First-principles data

Crystal; Symmetry; Case; Method; Remark; Result
MnFe3Co2Ni2; Amm2; at 10 GPa; r²SCAN; -; "near-Fermi-level density of states (DOS, window half-width ≈ 0.2 eV) 0.820 states/eV per atom; electron spin polarization in an energy window around E_F -57.69 %; highest spin magnetic moment among all atomic sites 3.101 μB"
orthorhombic FePtNi₃; Imm2; -; HSE03; -; magnetization M 1.26 Bohr magnetons per atom
monoclinic C₆H₆Te₆; P2₁/c; -; r2SCAN+D3(BJ); doubtful; hole effective mass (harmonic mean over directions) 1.635 mₑ
trigonal V₅Mo₄; P3̄m1; -; r2SCAN+SOC; -; computed electronic band gap 0.00 eV
tetragonal NbIr₂Co; P4/mmm; -; PET-OMat-S (machine-learned potential); -; bulk modulus 267 GPa
Y6Fe4AgAu; I4/mmm; -; HSE; doubtful: it relaxed to a cell whose proportions differ from the given one's by over 8%; ΔH_f -0.17 eV/atom
CdI2-type ZrTe₂; -; -; GGA-PBEsol; -; "near-Fermi-level density of states (DOS, window half-width ≈ 0.2 eV) 0.323 states/eV per atom; average band velocity magnitude at E_F 4.593 10⁵ m/s"
tetragonal Sc₅RhAu₄; P4/mmm; cell parameters taken from Sc₅RhPd₄; OFR2; -; near-Fermi-level density of states (DOS, window half-width ≈ 0.2 eV) 0.666 states/eV per atom